DFT results

- TiMo₂NbC₄ (Pmm2): PBEsol electronic density of states near the Fermi level (within about 0.2 eV) 0.420 states/eV per atom, VRH shear modulus G 201.7 GPa, E_VRH 502.2 GPa, νH 0.245, polycrystalline P-wave velocity 8.812 km/s, vt (polycrystal) 5.122 km/s
- AlP2 (P6/mmm): HISS (remark: doubtful: the k-mesh, or the interpolation on it, may be too coarse) electronic density of states near the Fermi level (within about 0.2 eV) 0.309 states/eV per atom
- W2Cu (Fmmm): r2SCAN electronic density of states near the Fermi level (within about 0.2 eV) 0.591 states/eV per atom, Fermi velocity averaged over the Fermi surface 5.596 10⁵ m/s, VRH shear modulus G 86.20 GPa, E_VRH 232.5 GPa, νH 0.349, polycrystalline P-wave velocity 4.773 km/s
- SrCa₃Li₂ (P4mm), in the unit cell of SrCa₃Zn₂: r2SCAN electronic density of states near the Fermi level (within about 0.2 eV) 0.928 states/eV per atom, free-carrier plasma energy averaged over all directions 3.858 eV, ab-plane unscreened plasma frequency 3.811 eV, Drude plasma energy ħω_p along the c axis 3.950 eV, direction-averaged ρλ 17.41 10⁻¹⁶ Ω m², (ρλ)_ab 17.44 10⁻¹⁶ Ω m²
- titanium monoxide (TiO) (P6̄2m), -2.4% biaxial strain parallel to (101̄0), zero out-of-plane strain: PBEsol electronic density of states near the Fermi level (within about 0.2 eV) 0.133 states/eV per atom, E(ε) − E(0) 21.98 meV/atom, average in-plane stress (tensile positive) -15.40 GPa
- In₃Al₂Bi₂ (C2/m), in the unit cell of In₃Ga₂Bi₂: r2SCAN (remark: doubtful: it relaxed to a cell whose proportions differ from the given one's by over 8%) electronic density of states near the Fermi level (within about 0.2 eV) 0.401 states/eV per atom
- Pt₆AgSb (Fm3̄m), in the unit cell of Pt₆CuSb: HSE06 electronic density of states near the Fermi level (within about 0.2 eV) 0.463 states/eV per atom
- La₃P₂Te (Immm): OFR2 electronic density of states near the Fermi level (within about 0.2 eV) 0.326 states/eV per atom
- Cu₅AgSi (P4/mmm), in the unit cell of Pd₅AgSi: r2SCAN+SOC electronic density of states near the Fermi level (within about 0.2 eV) 0.377 states/eV per atom
- TaNb₂Cr₂Mo (Cmmm), +2.4% biaxial strain parallel to (010), zero out-of-plane strain: LDA electronic density of states near the Fermi level (within about 0.2 eV) 0.800 states/eV per atom, E(ε) − E(0) 28.02 meV/atom, average in-plane stress (tensile positive) 11.72 GPa
- La₂YGa (P4/mmm), in the unit cell of La₂YSn: LDA (remark: doubtful) electronic density of states near the Fermi level (within about 0.2 eV) 1.205 states/eV per atom
- TaWSe3Te (P3m1), +3% biaxial strain in the (0001) plane: rVV10 electronic density of states near the Fermi level (within about 0.2 eV) 0.518 states/eV per atom, E(ε) − E(0) 21.55 meV/atom, average in-plane stress (tensile positive) 4.782 GPa